Computed values

| Compound | Symmetry | System | Theory | Remark | Result |
|---|---|---|---|---|---|
| fluorinated monoclinic HfO2(-111), with 18.3 F per nm² | - | one impact of a neutral 50 eV Ar atom, incident along the normal, on a line that passes 1.88 Å from F 1.8 Å above the top and 1.18 Å from F 1.2 Å above the top, slab at 0 K | r²SCAN molecular dynamics | one trajectory, not a mean | max. Ar depth relative to the highest host atom (positive below, negative above) 1.09 Å; minimum projectile–F distance along the trajectory 1.55 Å; minimum projectile–Hf distance along the trajectory 2.06 Å; minimum projectile–O distance along the trajectory 2.29 Å; energy of the most energetic O recoil in the target 4.56 eV; energy of the most energetic Hf recoil in the target 3.08 eV |
| Ru(Me-amd)(CO)2 adsorbed on Ru(10-15) precovered with 23.6 B per nm² | - | 1.69 nm² cell, Me-amd: N,N'-dimethylacetamidinate | rev-vdW-DF2 | this method missed its lab check on clean surfaces; the search may have missed a lower arrangement of the layer | ΔE_f (vs. Ru(s), CH4(g), NH3(g), H2O(g), H2(g)) 4.16 eV |
| interstitial Si near the interface of HfO2/SiO2 on Si(001) | - | 2.2 Å into the amorphous SiO2 from interface 2, the first interface of SiO2 with HfO2, bonded to 4 O at charge +2, bonded to 2 O at charge 0 | TASK | one site in one model; shallow levels aren't counted; includes a wider rearrangement of the stack; the defect moves or rebonds away from this site; its depth differs with its charge | most stable defect charge state with the Fermi energy at the top of the silicon valence band 2 e; stable charge state at the Si CBM 0.00 e |
| MoN (molybdenum mononitride) | Pnma, no. 62 | solute Na atoms, rich limits set by the pure elements or spontaneous vacancies, ignoring other compounds | DFT-r2SCAN | this method missed its lab check; the perfect host can distort, which makes this less sure; this route is in doubt | Mo-rich equilibrium activation enthalpy of diffusion via V_Mo, with its most stable site as the zero of energy 3.58 eV; equilibrium E_a for Mo-vacancy-assisted diffusion from the ground-state site, N-rich 2.55 eV |
| gas-phase reaction CrO2Cl2 + SiH3N(CH3)2 → CrO2(N(CH3)2)Cl + SiH3Cl | - | - | transition-state theory with Eckart tunneling on PW6B95-D3(BJ)//ωB97X-D3(BJ) | not checked against measurements | log10 rate constant (cm3 molecule-1 s-1, 100 °C, high-P limit) -20.5; log10 rate constant (cm3 molecule-1 s-1, 200 °C, high-P limit) -19.6; log10 rate constant (cm3 molecule-1 s-1, 300 °C, high-P limit) -19.0; log10 rate constant (cm3 molecule-1 s-1, 400 °C, high-P limit) -18.5 |
| amorphous Ga-Zn oxide (Ga:Zn = 1:2) | - | O atom (bonded to 2 Ga and 2 Zn; 2.52 Å from the defect) at an O vacancy with one H 3.9 Å away (charge -1; as H on metal; the missing O was bonded to 1 Ga and 3 Zn; the metals nearest to the vacant site are Zn at 1.5 Å, Zn at 1.6 Å, Zn at 1.8 Å, Zn at 2.0 Å and Zn at 3.3 Å) | DFT-r2SCAN | such values missed their lab check; a learned potential made the glass; metals trap two of the electrons, and in HSE06 such forms are almost never as stable as charge +1 | ¹⁷O C_Q -2.82 MHz; η_Q 0.57 |
| the reaction CH2N* → HCN* + H* on Si/Ti-terminated Ti5Si3(0001) | - | - | rev-vdW-DF2 | not checked against measurements; the program warned about an electronic state | surface reaction energy ΔE, each adsorbate in its own cell -1.67 eV |
| the gas-phase protolysis Rh(hfac)(CO)2 + HI → RhI(CO)2 + Hhfac | - | Hhfac: hexafluoroacetylacetone (enol), hfac: hexafluoroacetylacetonate | ωB97X-D3(BJ) | - | length of the reacting Rh–O bond in the first reactant 2.05 Å; Mayer bond order of the reacting Rh-O bond in the first reactant 0.74; atomic charge of Rh in the first reactant from Hirshfeld population analysis 0.25 e; length of the reacting H–I bond in the second reactant 1.61 Å; Mayer's bond order for the reacting hydrogen-iodine bond in the second-listed reactant 0.99 |
| alpha-quartz GeO2 | P3121 | N on O's site, net spin 2 μB at charge +1 and 1 μB at charge 0 | DFT-r2SCAN | the same atoms are lower as another defect | total mass-weighted distortion ΔQ (+1/0) 4.00 amu^½ Å; largest shift in atomic position between the relaxed +1 and 0 charge states 0.40 Å |
| α-aluminum(III) oxide | - | Al-site C next to Al-site La, charge +2, spin 1/2, about C1 symmetry, nucleus: O with 3 Al at 1.79 to 1.98 Å, 2.08 Å from the atom with the most spin | PBEsol on HSE06 geometries | - | isotropic hyperfine interaction with the oxygen-17 nucleus -62.0 MHz; ¹⁷O anisotropic HFCC A_aniso (A∥ = A_iso + 2A_aniso) -51.6 MHz; ∫(ρ↑ − ρ↓) dV over the atom's Voronoi cell 0.322 electrons |
| oxygen vacancy (V_O) in the vicinity of the Al2SiO5/GaN(0001) interface | - | 0.8 Å into the amorphous Al2SiO5 from interface 1, the Ga face, (0001), of GaN against Al2SiO5, total charge 0, reaction: the O vacancy + H2 → 2 H on its cations | HISS + transition-state theory with a kT/h prefactor | one path at one site in one model; the reactants have a lower arrangement; not checked against measurements | log10(k_f/s⁻¹) with zero-point energy correction at 125 °C 8.9; log10(k_f/s⁻¹) with zero-point energy correction at 400 °C 10.7 |
| Ta2N (tantalum heminitride) | P-31m, no. 162 | In interstitial | PBEsol on r²SCAN geometries | not checked against measurements | dissolution energy of In, referenced to bulk In 9.11 eV |
| bare Ag(111) | - | ordered monolayer of the thiol C11H24OS (R-SH → RS* + ½ H2, R = 11-hydroxyundecyl), 5.56 molecules per nm², 2 per cell | BEEF-vdW on rev-vdW-DF2 geometries | not checked against measurements | work function of the surface without the monolayer 4.65 eV |
| B-Nb2O5 | C2/c | Pt on Nb's site | DD-RSH-CAM | a further charge may be stable | highest thermodynamically stable charge state 2 e |
| Si (elemental silicon) | Fd-3m, no. 227 | substitutional Ta on the Si site at the interstitial-type Frank partial dislocation, Burgers vector 1/3⟨111⟩, line along ⟨110⟩, fault plane (111), core structure: 5/7 ring, with every atom fourfold, one defect per 15.4 Å of line | DFT-r2SCAN | this method missed its lab check | defect–dislocation binding energy for q = 0, positive for attraction 2.13 eV; defect–dislocation binding energy for q = +1, positive for attraction 2.11 eV |
| rhombohedral BaTiO3 | R3m | Er on Ti's site | DFT-HSE06 | not checked against measurements | highest thermodynamically stable charge state 1 e; minimum stable charge q_min -1 e |